First-principles data

| compound | space group | system | theory | remark | result |
|---|---|---|---|---|---|
| In₂Al₄AsPSb₄ | No. 156 | +3.38% shear, axes [11̄00] and [112̄0] | RPBE | doubtful: it includes the strain energy of another functional's geometry | strain-induced change in total energy 2.639 meV/atom |
| rock-salt lanthanum arsenide | - | -3.6% biaxial strain parallel to (001), zero out-of-plane strain | DFT (r2SCAN) | - | strain-induced change in total energy 51.11 meV/atom; ⟨σ_∥⟩ (tension positive) -8.336 GPa |
| ThOs2Si2 | I4/mmm | +3% uniaxial strain along [001] | SevenNet-0 (machine-learned potential) | - | strain-induced change in total energy 6.649 meV/atom; stress along the uniaxial loading direction (positive for tension) 3.980 GPa |
| thortveitite (scandium disilicate) | No. 12 | biaxial ε_∥ = +1%, (001) plane | PET-MAD-S 1.6 (machine-learned potential) | - | strain-induced change in total energy 1.685 meV/atom; ⟨σ_∥⟩ (tension positive) 2.327 GPa |
| Nb5V2C3N4 | Imm2 | -1.2% biaxial strain in the (001) plane | PET-OMAD-S (machine-learned potential) | - | strain-induced change in total energy 4.885 meV/atom; ⟨σ_∥⟩ (tension positive) -6.392 GPa |
| ordered In₀.₅Ga₀.₅N | No. 156 | uniaxial [11̄00] strain of -4.5% | DFT-PBE | - | strain-induced change in total energy 16.49 meV/atom; stress along the uniaxial loading direction (positive for tension) -8.235 GPa |
| Au₂CuSn₃ | No. 193 | biaxial ε_∥ = +2%, (0001) plane | PET-MAD-S 1.6 (machine-learned potential) | - | strain-induced change in total energy 6.377 meV/atom; ⟨σ_∥⟩ (tension positive) 2.228 GPa |
| InGa3Al2N6 | Cm | -1% uniaxial strain along [010] | DFT-PBEsol | - | strain-induced change in total energy 1.026 meV/atom; stress along the uniaxial loading direction (positive for tension) -2.732 GPa |
| Sn2PtS3Se3 | Cm | +2.4% biaxial strain in the (001) plane, other dimensions held | rVV10 | - | strain-induced change in total energy 12.68 meV/atom; ⟨σ_∥⟩ (tension positive) 3.396 GPa |
| GeBiSbSe₄ | No. 160 | biaxial ε_∥ = -0.75%, (0001) plane | PET-OMat-S (machine-learned potential) | doubtful: it relaxed to a cell whose proportions differ from the given one's by over 8% | strain-induced change in total energy 0.536 meV/atom; ⟨σ_∥⟩ (tension positive) -0.428 GPa |
| ordered Mg₀.₅Zn₀.₅O | No. 156 | biaxial ε_∥ = +2%, (0001) plane | DFT-PBE | - | strain-induced change in total energy 5.721 meV/atom; ⟨σ_∥⟩ (tension positive) 3.687 GPa |
| Na₄SeSO₈ | No. 22 | uniaxial [100] strain of -1.2% | PET-OMat-S (machine-learned potential) | - | strain-induced change in total energy 0.328 meV/atom; stress along the uniaxial loading direction (positive for tension) -0.663 GPa |
| MnFePtNi₉ | No. 99 | +3% shear, axes [001] and [110] | SevenNet-0 (machine-learned potential) | - | strain-induced change in total energy 2.829 meV/atom; shearing stress (τ) 2.638 GPa |
| YScIn₂N₄ | No. 139 | +3% shear, axes [001] and [100] | DFT-PBE | - | strain-induced change in total energy 4.290 meV/atom; shearing stress (τ) 3.460 GPa |
| ordered Cd₀.₅Zn₀.₅O | No. 115 | biaxial ε_∥ = +0.5%, (100) plane | DFT-PBEsol | - | strain-induced change in total energy 0.387 meV/atom; ⟨σ_∥⟩ (tension positive) 0.862 GPa |
| ZrPtSi | No. 62 | biaxial ε_∥ = +1.5%, (001) plane | MACE-MPA-0 (machine-learned potential) | - | strain-induced change in total energy 7.188 meV/atom; ⟨σ_∥⟩ (tension positive) 4.470 GPa |